r2SCAN gives Sr₂LaRh₉ (R3̄m) a volume-normalised absorption cross-section of a small spherical particle in water over 400–700 nm of 14 μm²/μm³ and a volume-normalised absorption cross-section of a small spherical particle in water over 700–1350 nm of 3.7 μm²/μm³.

r2SCAN predicts that BaCu₃Zn₂ (P6/mmm) has a volume per atom of 18 A^3/atom.

r2SCAN+U gives LiCu2BP2O8(OH)2 (P212121) an electron occupation of the 3d subshell per copper atom of 9.2, a Cu 3d-band center vs. VBM (occupied states) of -3.14 eV, an electron occupation of the 1s subshell per hydrogen atom of 0.3, a H 1s-band center vs. VBM (occupied states) of -6.94 eV, an electron occupation of the 2p subshell per boron atom of 1.1 and a B 2p-band center vs. VBM (occupied states) of -6.44 eV.

HSE06 predicts that C₁₀H₁₆N₈O₃ (I4₁) has a calculated E_gap of 4.2 eV.